Simulation summary

Q: What does PBEsol ΔSCF on r2SCAN+rVV10 geometries give for a Mo atom (in C12H31MoN4, which has no bond to the surface; bonded to 4 N) of reacted Mo(NtBu)2(NMe2)2 (turned into C12H31MoN4 (with H from the slab, with no bond to the surface)) on Ru(0001) fully covered with fcc-site H (θ = 0.63 nm⁻²) (remark: not checked against measurements; other products may be lower; a charge-transfer final state, so the main line may lie higher; less sure for a transition metal in a compound)?
A: The core-level Mo 3d5/2 binding-energy shift (relative to Mo bonded to 4 N in gaseous Mo(NtBu)2(NMe2)2, after adding the adsorbate-free surface's work function) is 0.29 eV.

Q: What does r2SCAN ΔSCF on r2SCAN+rVV10 geometries give for a Mo atom (bonded to 2 O and 2 Cl, and to 2 Pt of the surface) of intact adsorbed MoO2Cl2 on clean (111) surface of platinum (θ = 0.94 nm⁻²) (remark: not checked against measurements; partly dissociated, with a bond stretched by over 18%; less sure for a transition metal in a compound)?
A: The work-function-corrected Mo 3d5/2 BE shift (adsorbate-free surface Φ added) relative to Mo coordinated by 2 O and 2 Cl in gas-phase MoO2Cl2 is -4.00 eV, the initial-state ΔBE of Mo 3d5/2 (reference: Mo bonded to 2 O and 2 Cl in MoO2Cl2 vapor, work function of the adsorbate-free surface added) is -0.35 eV and the final-state (screening) part of the Mo 3d5/2 shift (relative to Mo bonded to 2 O and 2 Cl in gaseous MoO2Cl2, after adding the adsorbate-free surface's work function) is -3.65 eV.